DFT results

- amorphous indium gallium zinc oxide with an atomic ratio of In:Ga:Zn = 3:2:1, In atom (bonded to 6 O; 3.62 Å from the defect) (the higher in shift of 2 such) at an O vacancy (charge 0; the missing O was bonded to 2 In and 1 Ga; nearest metals In at 1.7 Å, In at 1.9 Å, Ga at 2.6 Å, Ga at 3.1 Å and Ga at 3.4 Å): r²SCAN (remark: not checked against measurements; a learned potential made the glass; with the core hole its sign may differ) initial-state ΔBE(In 1s) vs. the In mean in the defect-free film -0.27 eV, initial-state In 1s core-level binding energy shift relative to the same atom in the defect-free structure -0.15 eV
- transition state 1 in the aqueous-phase Si–O scission of the SiO2 model cluster SiF3-OSi(OH)3 by HF, no further explicit waters, etchant at 1 mol/L, associative path; at this point: Si-F forms and H transfer: ωB97M-V/SMD//B3LYP-D4 Si-O Wiberg bond order (bond to the leaving group) 0.58, intrinsic atomic orbital (IAO) charge on the Si center 2.12 e, q_IAO(leaving O) -0.92 e, Wiberg bond index of the forming Si–F bond 0.31
- hexagonal gallium(III) nitride, Li-B pair (Li_{Ga}–B_{Ga}), charge -1, spin 1/2, about C1 symmetry, nucleus: Ga with 4 N at 1.93 to 2.01 Å, 2.01 Å from the atom with the most spin: HSE ⁶⁹Ga nuclear quadrupole coupling eQV_zz/h 19.4 MHz, electric field gradient asymmetry parameter 0.23, spin-up minus spin-down electron count in the atom's Voronoi cell -0.007 electrons, atomic s spin population ρs (PAW sphere) -0.005 electrons, Np↑ − Np↓ in the atom's PAW sphere -0.011 electrons, d-orbital spin population in the atom's PAW sphere 0.007 electrons
- reaction Rh(acac)(cod)* → Rh(cyclo[CH2CH2CHCHCH2CHCHCH])(acac)* + H* on Rh(211) precovered with 7.3 CO per nm², 1.78 nm² cell, acac: acetylacetonate, cod: 1,5-cyclooctadiene: RPBE//rev-vdW-DF2 (remark: it binds differently on the clean surface) change in transition-state energy from the clean surface, with both energies relative to the gas 4.00 eV
- amorphous Ga-Zn oxide (Ga:Zn = 1:5), O atom (bonded to 1 Ga and 3 Zn; 2.95 Å from the defect) at an O vacancy holding one H (charge +1; as H on metal; the missing O was bonded to 1 Ga and 3 Zn; nearest metals Zn at 1.7 Å, Zn at 2.1 Å, Zn at 2.2 Å, Ga at 3.0 Å and Zn at 3.4 Å): LAK on r2SCAN geometries (remark: such values missed their lab check; a learned potential made the glass) ¹⁷O NMR quadrupolar coupling parameter C_Q -3.82 MHz
- reaction Ti(N(CH3)2)2Cl2* → Ti(N(CH3)2)2Cl* + Cl* on Al-terminated γ-TiAl(110) precovered with 5.8 C2H5 per nm², 1.37 nm² cell: r2SCAN+rVV10//rev-vdW-DF2 (remark: the same calculation in rev-vdW-DF2 missed its lab check on clean surfaces' barriers; the barrier may be too high, as the path starts above the reactants' lowest state; the surface itself rearranges; the energy of spin polarization is rev-vdW-DF2's; the program warned about an electronic state; the layer rearranges into a higher form than its reference, and a lower one may exist; may include a further rebuilding of the surface; the slab's lower magnetic state isn't used) apparent activation energy relative to the gas-phase reactant 0.46 eV
- monoclinic gallia, Zn-Si pair (Zn_{Ga}–Si_{Ga}), charge 0, on the Ga site with 4 O at 1.84 to 1.87 Å, atom: Si with 4 O at 1.62 to 1.67 Å, part of the defect: r²SCAN ground-state partial charge on silicon from Bader analysis 3.20 e
- Mo adatom on MoSi2(112) (C11b, Si termination), top atoms shifted to the lowest form found in the cut's own cell: GGA-PBEsol (remark: not checked against measurements; may depend on the cell's size; uses lower magnetic states in which it wasn't relaxed; this form of the face wouldn't be stable in equilibrium; may not be converged with the cell's size) effective formation energy (stoichiometric bulk reference, 300 °C) 2.15 eV
- MoCp2Cl2 adsorbed on Mo(110) precovered with 11.4 H per nm², 1.75 nm² cell: RPBE//rev-vdW-DF2 (remark: the same calculation in rev-vdW-DF2 missed its lab check on clean surfaces; an adsorbed state may be short-lived; it may split as it lands; it binds differently on the clean surface) E_ads − E_ads(clean surface), positive if weaker 0.30 eV
- zincite (zinc(II) oxide), S-Ag pair (S_{O}–Ag_{Zn}), charge 0, spin 1/2, about C3v symmetry, nucleus: O with 4 Zn at 1.96 to 1.98 Å, 5.41 Å from the atom with the most spin, mean of 3 alike: r2SCAN on HSE06 geometries ¹⁷O nuclear quadrupole coupling e²Qq/h -0.55 MHz, spin-up minus spin-down electron count in the atom's Voronoi cell 0.018 electrons
- lone Nb ad-atom directly on RuO2(110), with no layer in between, including any reaction with the surface: r2SCAN+rVV10 (remark: this method missed its lab check; it reacts with the surface, and a lower structure may well be missing; the slab's magnetism may be an artefact) energy released on adsorbing a free atom from vacuum (positive if exothermic) 10.08 eV
- clean Ru(0001), C atom (bonded to H, N and 2 C; C-N 1.48 Å, C-C 1.52 to 1.53 Å) of intact adsorbed SiH3(NiPr2), coverage 0.99 per nm²: r2SCAN ΔSCF on r2SCAN+rVV10 geometries (remark: not checked against measurements; at best metastable, as a reacted form is lower) core-level C 1s binding-energy shift (relative to C bonded to H, N and 2 C in gaseous SiH3(NiPr2), 1.47, 1.53 and 1.53 Å from its heavy neighbours, after adding the adsorbate-free surface's work function) -0.95 eV, initial-state part of the C 1s shift (relative to C bonded to H, N and 2 C in gaseous SiH3(NiPr2), 1.47, 1.53 and 1.53 Å from its heavy neighbours, after adding the adsorbate-free surface's work function) 1.25 eV, final-state (screening) part of the C 1s shift (relative to C bonded to H, N and 2 C in gaseous SiH3(NiPr2), 1.47, 1.53 and 1.53 Å from its heavy neighbours, after adding the adsorbate-free surface's work function) -2.20 eV
- clean InP(110), C atom (bonded to H, O and 2 C) of intact adsorbed iPrOH, coverage 0.68 per nm²: r2SCAN ΔSCF on r2SCAN+rVV10 geometries (remark: not checked against measurements) C 1s BE shift referenced to C bonded to H, O and 2 C in gas-phase iPrOH -0.42 eV, initial-state part of the C 1s shift (relative to C bonded to H, O and 2 C in gaseous iPrOH) 1.17 eV, final-state (screening) part of the C 1s shift (relative to C bonded to H, O and 2 C in gaseous iPrOH) -1.59 eV
- clean (001)-oriented monoclinic HfO2 surface, Cl atom (bonded to Ta, and to 2 Hf of the surface) of intact adsorbed TaCl5, coverage 0.95 per nm²: r2SCAN ΔSCF on r2SCAN+rVV10 geometries (remark: its lab check passed, but had no case like this; the surface is metastable, as it has a lower form; at best metastable, as a reacted form is lower) Cl 2p3/2 binding energy (referenced to the vacuum level of the adsorbate-free surface, calibrated to one measured line) 205.09 eV
- amorphous In-Ga-O with In:Ga = 1:5, defect-free, quenched sample 6: r2SCAN ΔSCF (remark: such values missed their lab check; a learned potential made the glass) Δ[EB(O 1s) − EB(In 3d)] (mean binding energies, relative to crystalline In2O3) 0.21 eV, average O 1s − Ga 2p core-level binding energy difference minus that of crystalline β-Ga2O3 -0.14 eV
- wurtzite aluminum nitride, Hf-Hf pair (Hf_{Al}–Hf_{Al}), in its lowest form at each charge: r²SCAN (remark: the spin is unsure; not checked against measurements) minimum principal component of the elastic dipole tensor for q = 0 (positive = expansive) 15.9 eV, middle principal value of the elastic dipole tensor Pij at q = 0 (positive = expands the crystal) 23.6 eV, largest eigenvalue of the defect force-dipole tensor at charge 0 (positive when the defect expands the lattice) 31.3 eV